DFT results

Si on Ga's site next to a vacancy of Ga in zinc-blende GaAs (F-43m) (charge -1, spin 1/2, about C1 symmetry, nucleus: As with 3 Ga at 2.42 to 2.46 Å, 3.6 Å from the atom with the most spin) was studied in DFT-HSE06 (remark: the isotropic part lacks core polarization; in a test radical the isotropic part was over 25% off the all-electron value), where its isotropic ⁷⁵As hyperfine coupling a equals 201 MHz and its axial ⁷⁵As hyperfine coupling b (A∥ = a + 2b) equals 30.8 MHz.